1. PbSrTi2O6 [Amm2, orthorhombic]: GGA-PBE formation energy -2.73 eV/atom